First-principles data

amorphous InGaZnO4 quenched at 3 K/ps, In atom (neighbours O at 2.12, 2.13, 2.13, 2.16 and 2.23 Å; nearest metal Ga at 3.11 Å; 5.22 Å from the defect) at an O vacancy (charge +1; the missing O was bonded to 1 In, 1 Ga and 1 Zn; nearest metals In at 2.0 Å, Zn at 2.0 Å, Ga at 2.6 Å, Ga at 3.2 Å and In at 3.8 Å) by HSE06 on r2SCAN geometries (remark: a learned potential made the glass; it may ionize in a larger cell; this form is never the stable one in HSE06) -> s contribution to the local spin moment in the PAW sphere 0.002 electrons, α minus β p-electron population in the atom's PAW sphere 0.000 electrons, on-site d spin population (PAW sphere) 0.000 electrons